Crystal; Symmetry; Method; net spin moment [μB/atom]
PbS₂; No. 164; r2SCAN+rVV10; 0.00